Within DFT (r2SCAN), monoclinic Na3ScO2N6 (C2/m, monoclinic) is found to have a static dielectric constant of 9.5. Within r2SCAN+rVV10, KNa2Cu3Te3 (P-6m2) is found to have a static dielectric constant of 10.3. Within DFT (PBEsol), CaLu2O4 (Cmcm) is found to have a static dielectric constant of 22.4. orthorhombic aluminum oxychloride (Pmmn, orthorhombic) was studied in r2SCAN+rVV10, where its static dielectric constant equals 6.4. trigonal Ca3OC2N4 (P-3m1, trigonal) was studied in DFT (r2SCAN), where its static dielectric constant equals 9.4. Within DFT (r2SCAN), tetragonal SrCsTeCl (P4/nmm, tetragonal) is found to have a static dielectric constant of 8.1. Within r2SCAN+D4, tetragonal zinc cyanamide (I-4m2, tetragonal) is found to have a static dielectric constant of 6.7. Within r2SCAN+rVV10, trigonal antimony telluroiodide (P3m1, trigonal) is found to have a static dielectric constant of 35.8. K2Sr(O2)2 (Ibam) was studied in DFT (r2SCAN), where its static dielectric constant equals 8.1. orthorhombic magnesium metaborate (Ama2, orthorhombic) was studied in DFT (r2SCAN), where its static dielectric constant equals 8.7. Within r2SCAN+rVV10, monoclinic Pb3C2O6F2 (C2, monoclinic) is found to have a static dielectric constant of 24.0. cubic ordered ZnTe0.75S0.25 (P-43m, cubic) was studied in r2SCAN+rVV10, where its static dielectric constant equals 10.2.